## TbNiNpO6 [P-31c]
HSE06 results
remark: 4f levels left out
calculated electronic band gap: 2.52 eV